First-principles data

According to PET-OMat-S (machine-learned potential), hexagonal intermetallic Sc₃Rh₂PdGa₃ (P-62m) has a C44 of 55.74 GPa, a polycrystalline Poisson's ratio ν (Hill average) of 0.341, a speed of sound (longitudinal, polycrystalline) of 4.798 km/s, a transverse acoustic velocity v_T in polycrystalline form of 2.356 km/s and a θ_D^el of 305.3 K.
At the PET-OMat-S (machine-learned potential) level, tetragonal ordered In₀.₈Al₀.₂P₀.₈Sb₀.₂ (I-4m2) shows a C44 of 36.14 GPa, a polycrystalline Poisson's ratio ν (Hill average) of 0.288, a H_V (empirical estimate) of 4.192 GPa, a speed of sound (longitudinal, polycrystalline) of 4.547 km/s, a transverse acoustic velocity v_T in polycrystalline form of 2.481 km/s and a θ_D^el of 274.8 K.
According to PET-OMat-S (machine-learned potential), hexagonal ordered Hf₀.₅Zr₀.₅Sb₀.₅As₀.₅ (P-6m2) has a C44 of 96.94 GPa, a polycrystalline Poisson's ratio ν (Hill average) of 0.279, a speed of sound (longitudinal, polycrystalline) of 4.607 km/s, a transverse acoustic velocity v_T in polycrystalline form of 2.550 km/s and a θ_D^el of 300.6 K.
At the MACE-MPA-0 (machine-learned potential) level, tetragonal magnesium gold germanide (Mg₅Au₄Ge) (P4/mmm) shows a C44 of 34.52 GPa, a polycrystalline Poisson's ratio ν (Hill average) of 0.349, a speed of sound (longitudinal, polycrystalline) of 3.278 km/s, a transverse acoustic velocity v_T in polycrystalline form of 1.579 km/s and a θ_D^el of 200.8 K.
According to GGA-PBEsol, rhombohedral indium nickel oxide (InNiO₃) (R3c) has a C44 of 65.73 GPa, a maximum spin magnetic moment on a single atom of 0.601 Bohr magnetons, a polycrystalline Poisson's ratio ν (Hill average) of 0.331, a speed of sound (longitudinal, polycrystalline) of 6.120 km/s, a transverse acoustic velocity v_T in polycrystalline form of 3.076 km/s and a θ_D^el of 471.1 K.
At the GGA-PBEsol level, tetragonal intermetallic Mg₂Rh₂Zn (P4/mbm) shows a C44 of 53.02 GPa, a polycrystalline Poisson's ratio ν (Hill average) of 0.329, a speed of sound (longitudinal, polycrystalline) of 4.988 km/s, a transverse acoustic velocity v_T in polycrystalline form of 2.516 km/s and a θ_D^el of 333.8 K.
At the GGA-PBEsol level, RuRhAlSi (F-43m) shows a C44 of 95.31 GPa, a polycrystalline Poisson's ratio ν (Hill average) of 0.316, a speed of sound (longitudinal, polycrystalline) of 6.667 km/s, a transverse acoustic velocity v_T in polycrystalline form of 3.460 km/s and a θ_D^el of 494.4 K.
At the MACE-MPA-0+D3(BJ) (machine-learned potential) level, rhombohedral strontium thallium oxide (SrTl₂O₂) (R-3m) shows a C44 of 3.14 GPa and a polycrystalline Poisson's ratio ν (Hill average) of 0.315.
At the SevenNet-0 (machine-learned potential) level, tetragonal lanthanum copper oxide (La₄Cu₂O) (I4/mmm) (remark: doubtful: it relaxed to a cell whose proportions differ from the given one's by over 8%) shows a C44 of 8.71 GPa, a polycrystalline Poisson's ratio ν (Hill average) of 0.381, a speed of sound (longitudinal, polycrystalline) of 3.354 km/s, a transverse acoustic velocity v_T in polycrystalline form of 1.473 km/s and a θ_D^el of 167.4 K.
According to MACE-MPA-0 (machine-learned potential), hexagonal intermetallic ScPtSn (P6₃mc) has a C44 of 43.64 GPa, a polycrystalline Poisson's ratio ν (Hill average) of 0.353, a speed of sound (longitudinal, polycrystalline) of 3.700 km/s, a transverse acoustic velocity v_T in polycrystalline form of 1.764 km/s and a θ_D^el of 214.1 K.
According to PET-MAD-S 1.6 (machine-learned potential), SrCaSn6 (R-3m) has a C44 of 13.04 GPa, a polycrystalline Poisson's ratio ν (Hill average) of 0.306, a speed of sound (longitudinal, polycrystalline) of 2.962 km/s, a transverse acoustic velocity v_T in polycrystalline form of 1.566 km/s and a θ_D^el of 170.6 K.
According to PET-OMat-S (machine-learned potential), tetragonal intermetallic TaRu₂ (I4₁/amd) has a C44 of 93.09 GPa, a polycrystalline Poisson's ratio ν (Hill average) of 0.349, a speed of sound (longitudinal, polycrystalline) of 5.115 km/s, a transverse acoustic velocity v_T in polycrystalline form of 2.466 km/s and a θ_D^el of 332.8 K.
At the EAM (force field) level, Co4Pt5Ni4 (I4/m) shows a C44 of 84.06 GPa, a polycrystalline Poisson's ratio ν (Hill average) of 0.375, a speed of sound (longitudinal, polycrystalline) of 4.278 km/s, a transverse acoustic velocity v_T in polycrystalline form of 1.913 km/s and a θ_D^el of 278.3 K.
At the SevenNet-l3i5 (machine-learned potential) level, trigonal intermetallic Ni₇Cu₂ (P-31m) shows a C44 of 57.87 GPa, a polycrystalline Poisson's ratio ν (Hill average) of 0.338, a speed of sound (longitudinal, polycrystalline) of 5.643 km/s, a transverse acoustic velocity v_T in polycrystalline form of 2.793 km/s and a θ_D^el of 419.9 K.
At the PET-OMat-S (machine-learned potential) level, tetragonal intermetallic WCo₂Ni (I4/mmm) shows a C44 of 154.2 GPa, a polycrystalline Poisson's ratio ν (Hill average) of 0.303, a speed of sound (longitudinal, polycrystalline) of 5.627 km/s, a transverse acoustic velocity v_T in polycrystalline form of 2.990 km/s and a θ_D^el of 437.5 K.
At the Stillinger-Weber (force field) level, rhombohedral ordered Hg₀.₈Zn₀.₂Se₀.₄Te₀.₆ (R3m) shows a C44 of 15.76 GPa, a polycrystalline Poisson's ratio ν (Hill average) of 0.345, a speed of sound (longitudinal, polycrystalline) of 3.003 km/s, a transverse acoustic velocity v_T in polycrystalline form of 1.460 km/s and a θ_D^el of 157.0 K.